- HF/trifluoroacetic acid at 230 °C and 1000 Pa: B3LYP-D3(BJ) (remark: the pressure is the additive's, beside 1,000 Pa of HF) saddle-point energy with the helper on the nitride surface -0.45 eV, transition state energy on oxide with the additive 0.26 eV
- HF in the presence of O=C(O)C(F)Cl at 20000 Pa and 245 °C: PBE-D3 (remark: the pressure is the additive's, beside 1,000 Pa of HF) saddle-point energy with the helper on the nitride surface -0.60 eV, additive's share of the nitride etching rate 0.91, transition state energy on oxide with the additive -0.01 eV, log10 of the nitride etch rate in nm/min 0.48, log (base 10) of the selectivity factor for nitride 4.01
- HF in the presence of O=C(O)C(Cl)(Cl)Cl at 1500 Pa and 220 °C: B3LYP-D3(BJ) (remark: the pressure is the additive's, beside 1,000 Pa of HF) saddle-point energy with the helper on the nitride surface -0.45 eV, transition state energy on oxide with the additive 0.22 eV